First-principles data

DFT (r2SCAN) predicts that an O atom (bonded to 3 In; 2.70 Å from the defect) at interstitial H (charge -1; as a hydroxyl; nearest metals Zn at 2.4 Å, Ga at 2.4 Å, Zn at 2.7 Å, In at 3.1 Å and In at 3.3 Å) in amorphous InGaZnO4 (remark: such values missed their lab check; a learned potential made the glass; metals trap two of the electrons, and in HSE06 such forms are almost never as stable as charge +1; includes a lasting rearrangement of the glass) has a nuclear quadrupole coupling constant C_Q of ¹⁷O of 4.48 MHz and an electric-field-gradient (EFG) asymmetry η of 0.16.